{"compound": "zirconium disilicide (ZrSi₂)", "space_group": "Cmcm, #63", "system": "Ca_Si, lowest-energy inequivalent site", "method": "RPBE on r2SCAN geometries", "remark": "not checked against measurements", "dissolution energy of Ca with elemental bulk Ca and Si as reference states [eV]": 2.19}
{"compound": "tantalum mononitride (TaN)", "space_group": "P-62m, #189", "system": "Be_N, rich limits from the elemental reference phases or the onset of spontaneous vacancy formation, neglecting secondary compound phases", "method": "RPBE on r2SCAN geometries", "remark": "not checked against measurements; may not be converged with the cell's size", "Be impurity formation energy in the Ta-rich limit, referenced to bulk Be [eV]": 2.40, "Be impurity formation energy in the N-rich limit, referenced to bulk Be [eV]": 4.37}
{"compound": "trimolybdenum silicide (Mo₃Si)", "space_group": "Pm-3n, #223", "system": "Fe_Si, rich limits from the elemental reference phases or the onset of spontaneous vacancy formation, neglecting secondary compound phases", "method": "optB86b-vdW on r2SCAN geometries", "remark": "not checked against measurements", "Fe impurity formation energy in the Mo-rich limit, referenced to bulk Fe [eV]": 0.31, "Fe impurity formation energy in the Si-rich limit, referenced to bulk Fe [eV]": 1.53}
{"compound": "trinickel silicide (Ni₃Si)", "space_group": "Pm-3m, #221", "system": "Y_Si, rich limits from the elemental reference phases or the onset of spontaneous vacancy formation, neglecting secondary compound phases", "method": "RPBE on r2SCAN geometries", "remark": "not checked against measurements", "Y impurity formation energy in the Ni-rich limit, referenced to bulk Y [eV]": 0.17, "Y impurity formation energy in the Si-rich limit, referenced to bulk Y [eV]": 1.87}
{"compound": "vanadium aluminum carbide (V₂AlC)", "space_group": "P6₃/mmc, #194", "system": "W_Al", "method": "PBEsol on r2SCAN geometries", "remark": "not checked against measurements", "dissolution energy of W with elemental bulk W and Al as reference states [eV]": 1.39}
{"compound": "As₂Se₃ glass", "system": "one NH3 molecule, lowest-energy site in one cell, centered 2.2 Å from the nearest atom of the pristine glass, shortest contact N–As 2.38 Å", "method": "rev-vdW-DF2 on r2SCAN+rVV10 geometries", "remark": "not checked against measurements; a learned potential made the glass; counted from a lower form of the glass", "insertion energy (from the gas phase, negative when bound) [eV]": -0.57}
{"compound": "ruthenium aluminide (RuAl)", "space_group": "Pm-3m, #221", "system": "Ga_Ru, rich limits from the elemental reference phases or the onset of spontaneous vacancy formation, neglecting secondary compound phases", "method": "RPBE on r2SCAN geometries", "remark": "not checked against measurements", "Ga impurity formation energy in the Ru-rich limit, referenced to bulk Ga [eV]": 0.48, "Ga impurity formation energy in the Al-rich limit, referenced to bulk Ga [eV]": -0.79}
{"compound": "rhenium (Re)", "space_group": "P6₃/mmc, #194", "system": "Pd_Re", "method": "optB86b-vdW on r2SCAN geometries", "remark": "not checked against measurements", "solution energy of Pd relative to bulk Pd [eV]": 0.08}
{"compound": "trinickel aluminide (Ni₃Al)", "space_group": "Pm-3m, #221", "system": "N trapped at a vacancy of Al, N-Ni coordination number 5, one Ni leaves its site to form the antisite Ni_Al, incl. vacancy formation, μ_N from N₂(g), μ_Al from the pure element", "method": "PBEsol on rescaled r2SCAN geometries", "remark": "not checked against measurements; run without spin, though r2SCAN would give the crystal moments", "heat of solution without zero-point correction [eV]": 2.82, "solution energy including r2SCAN zero-point energy [eV]": 2.86}
{"compound": "cobalt disilicide (CoSi₂)", "space_group": "Fm-3m, #225", "system": "In_Co", "method": "RPBE on r2SCAN geometries", "remark": "not checked against measurements", "dissolution energy of In with elemental bulk In and Co as reference states [eV]": 4.03}
{"compound": "extra Y atom in OSG (SiCOH) in which one quarter of the bridges are CH₂", "system": "charge state q = +2, electron chemical potential at midgap, average over the cells' most stable sites", "method": "PBEsol on r2SCAN geometries", "remark": "not checked against measurements; the glass is a bond-switching model", "solution energy relative to bulk Y [eV]": 1.38, "E_sol vs. isolated Y atom [eV]": -3.23}
{"compound": "tungsten disilicide (WSi₂)", "space_group": "I4/mmm, #139", "system": "Ge_W", "method": "RPBE on r2SCAN geometries", "remark": "not checked against measurements; may not be converged with the cell's size", "dissolution energy of Ge with elemental bulk Ge and W as reference states [eV]": 5.14}